formula  symmetry  method  incompressibility [GPa]
Au2Ga2SeTe3  C2, #5  DFT (PBEsol)  57
CaCoPH  R-3m, #166  DFT (PBEsol)  93